Computed values

Calculations on the O self-interstitial in cubic Y2O3 (charge 0, atom: Y with 7 O at 2.21 to 2.36 Å, 2.2 Å from the defect) with PBEsol ΔSCF on r²SCAN geometries (remark: such values missed their lab check, which had only other elements) yield an Y 3d core-level shift relative to the same site in the perfect crystal of -0.21 eV and an Y 3d core-level binding energy shift relative to the average over Y sites in the perfect crystal of -0.23 eV.